First-principles data

Crystal & Symmetry & Case & Functional & Remark & Result \\
\hline
wurtzite AlN & P63mc & interstitial Mn, in the lowest form on its migration path & PBEsol & not checked against measurements & relaxation volume for q = +2, E$_F$ at the VBM 13.6 Å3; relaxation volume ΔV$_{rel}$ of the +2 charge state, Fermi energy at the conduction band edge 26.8 Å3 \\
fluorite-type CoSi2 & Fm-3m & P on Co's site & PBEsol & not checked against measurements & relaxation volume 6.7 Å3; slope of the defect formation energy versus biaxial strain in the (001) plane (tensile positive) -63 meV/%; strain coefficient of the formation energy for uniaxial stress along [100], tension positive -20 meV/% \\
beta-Si$_3$N$_4$ & P6$_3$/m, no. 176 & Cr$_{Si}$, most stable geometry for each charge state & HSE06 & not checked against measurements & relaxation volume ΔV$_{rel}$ of the 0 charge state 4.6 Å3 \\
Si & - & Zn$_{Si}$–Li$_{i}$, most stable geometry for each charge state & r²SCAN & - & relaxation volume ΔV$_{rel}$ of the 0 charge state 7.2 Å3; lower bound over defect orientations of the formation energy change per unit tensile biaxial strain in the (001) plane, defect charge 0 -66 meV/%; maximum dE_f/dε over defect orientations for biaxial tensile strain in the (001) plane, charge state 0 -50 meV/%; lowest slope of formation energy vs. tensile strain among defect orientations, uniaxial stress along [110], charge 0 -54 meV/%; strain sensitivity of the defect formation energy under [110] uniaxial tensile stress, signed maximum over orientations (q = 0) 8 meV/% \\
cubic Sc2O3 & Ia-3 & interstitial B, in the lowest form on its migration path & HSE06 & a rival form or path lies close; not checked against measurements & relaxation volume for q = +3, E$_F$ at the VBM 11.8 Å3; relaxation volume ΔV$_{rel}$ of the +3 charge state, Fermi energy at the conduction band edge 15.7 Å3 \\
zinc-blende SiGe & - & Ag$_{Si}$, ordered phase of the alloy, minimum-energy defect configuration at each q & r²SCAN & the spin is unsure; not checked against measurements & relaxation volume for q = +1, E$_F$ at the VBM 7.3 Å3; relaxation volume ΔV$_{rel}$ of the +1 charge state, Fermi energy at the conduction band edge 4.5 Å3; strain derivative of the defect formation energy, dE_f/dε, for biaxial tension in the (001) plane, q = +1, E$_F$ at the VBM -50 meV/%; minimum ∂E$_{form}$/∂ε over orientations, uniaxial tension along [110] with lateral relaxation, charge state +1, Fermi level at E$_v$ -51 meV/%; max ∂E$_{form}$/∂ε for [110] uniaxial stress, tension positive, maximum taken over orientations, charge state q = +1, ε$_F$ = VBM 3 meV/% \\
m-HfO$_2$ & - & F$_{O}$–F$_{i}$, most stable geometry for each charge state & r²SCAN & not checked against measurements & relaxation volume for q = -1, E$_F$ at the VBM 4.2 Å3; relaxation volume ΔV$_{rel}$ of the -1 charge state, Fermi energy at the conduction band edge 3.4 Å3 \\
AlAs & - & Si$_{Al}$, most stable geometry for each charge state & r²SCAN & not checked against measurements & relaxation volume for q = +1, E$_F$ at the VBM -3.9 Å3; relaxation volume ΔV$_{rel}$ of the +1 charge state, Fermi energy at the conduction band edge -7.1 Å3; strain derivative of the defect formation energy, dE_f/dε, for biaxial tension in the (001) plane, q = +1, E$_F$ at the VBM 20 meV/%; ∂E$_{form}$/∂ε for [110] uniaxial loading with free lateral relaxation, tensile strain positive, charge +1, Fermi energy at the VBM 10 meV/% \\